Q: What does r²SCAN give for IrRuVMg in No. 216?
A: The bulk modulus is 226 GPa.